Computed values

When an isolated Sn solute atom in trigonal Co4 Fe3 Ge2 [P-3m1] is calculated with r²SCAN, the dilute heat of solution of Sn is 0.82 eV, the solution energy of Sn at the solubility limit is 0.82 eV and the change in supercell volume due to one Sn atom is 7.2 Å³.
We ran r²SCAN on an isolated Sn solute atom in cubic Al1 C4 Ti3 [Pm-3m] and found that its dilute heat of solution of Sn is 2.06 eV, its solution energy of Sn at the solubility limit is 2.06 eV and its change in supercell volume due to one Sn atom is 6.7 Å³.
When a dilute Sn solute in Hf2NbC2 [C2/c] is calculated with r²SCAN, the dilute heat of solution of Sn is 3.91 eV, the solution energy of Sn at the solubility limit is 4.82 eV and the change in supercell volume due to one Sn atom is 0.5 Å³.
We ran r²SCAN on an isolated Sn solute atom in monoclinic Co6 Fe1 [C2/m] and found that its dilute heat of solution of Sn is 1.05 eV, its solution energy of Sn at the solubility limit is 1.05 eV and its change in supercell volume due to one Sn atom is 8.5 Å³.